First-principles data

| compound | space group | case | theory | result |
|---|---|---|---|---|
| LiZrMn2Se6 | P-3m1, trigonal | - | r2SCAN+rVV10 | near-Fermi-level density of states (DOS, window half-width ≈ 0.4 eV) 0.301 states/eV per atom; DOS spin polarization near E_F 90.74 %; maximum spin magnetic moment on a single atom 3.778 μ_B |
| Cr4GeSe8 | R-3m | Pb substituting for Cr (site 2 of 2), 1 in 8 | r²SCAN | near-Fermi-level density of states (DOS, window half-width ≈ 0.4 eV) 0.459 states/eV per atom; DOS spin polarization near E_F 49.81 %; total spin moment per cell 18.22 μ_B; maximum spin magnetic moment on a single atom 3.158 μ_B |
| FeSi-type PtAl | - | substitutional Ga impurity at the Pt site, 1 out of 16 | PBEsol | near-Fermi-level density of states (DOS, window half-width ≈ 0.4 eV) 0.202 states/eV per atom |
| Zr5CuSb3 | P63/mcm | Na substituting for Zr (8-fold site), 1 in 20 | r2SCAN+SOC | near-Fermi-level density of states (DOS, window half-width ≈ 0.4 eV) 0.527 states/eV per atom |
| Nb3V3IrAu | R3, rhombohedral | - | SOGGA | near-Fermi-level density of states (DOS, window half-width ≈ 0.4 eV) 1.038 states/eV per atom; mixing energy relative to V6IrAu and Nb6IrAu in the Pm-3 structure 37.75 meV atom⁻¹ |
| Rh3Cu5 | Cmmm, orthorhombic | - | PBEsol | near-Fermi-level density of states (DOS, window half-width ≈ 0.4 eV) 1.118 states/eV per atom; DOS spin polarization near E_F -7.22 %; maximum spin magnetic moment on a single atom 0.417 μ_B |
| Nb3Au2 | I4/mmm, tetragonal | - | TASK | near-Fermi-level density of states (DOS, window half-width ≈ 0.4 eV) 0.577 states/eV per atom |
| HfTiGe | P4/nmm, tetragonal | neutral Hf vacancy, periodic cell with 24 atoms | HSE06 | near-Fermi-level density of states (DOS, window half-width ≈ 0.4 eV) 0.655 states/eV per atom |
| Sc2CuAuGa2 | Pmc21, orthorhombic | - | r²SCAN | near-Fermi-level density of states (DOS, window half-width ≈ 0.4 eV) 0.465 states/eV per atom; mixing energy relative to ScCuGa and ScAuGa in the Pnma structure 2.68 meV atom⁻¹ |
| HfTa2NbC4 | Pmm2 | Zr substituting for Ta (site 2 of 2), 1 in 8 | PBEsol | near-Fermi-level density of states (DOS, window half-width ≈ 0.4 eV) 0.308 states/eV per atom |
| SnGe2Si3C2 | Pm | - | r²SCAN | near-Fermi-level density of states (DOS, window half-width ≈ 0.4 eV) 0.217 states/eV per atom |
| Ti4MoRu3 | P4/mmm, tetragonal | substitutional Nb impurity at the Ti site (next to 8 Ru), 1 out of 16 | r2SCAN+D3(BJ) | near-Fermi-level density of states (DOS, window half-width ≈ 0.4 eV) 0.524 states/eV per atom |